DFT results

## LiB₂H₇ (#91)
r2SCAN meta-GGA results
calculated band gap: 5.87 eV

## Ti₂Nb₃Te₄ (#12), double counting: fixed, bands: pbesol, kelvin: 600
PBEsol+DMFT at 600 K with a fixed double counting, paramagnetic results
paramagnet's gap by DMFT: 0.0 eV
mass enhancement by DMFT: 1.20
electronic heat capacity coefficient γ by DMFT, per formula unit: 13.0 mJ/(mol K²)
paramagnet's largest lasting local moment along one axis by DMFT: 0.18 μB
largest instantaneous local moment along one axis by DMFT: 1.75 μB

## LiMnPo2 (Pnnm)
r2SCAN meta-GGA results
volume: 26.4 Å³ per atom

## Ag₃ScZrTe₅ (#160)
r²SCAN+rVV10 results
density: 6.82 g/cm³
energy above competing phases: 77 meV/atom
cohesive energy: 3.86 eV/atom
states at Fermi level: 0.28 per eV per atom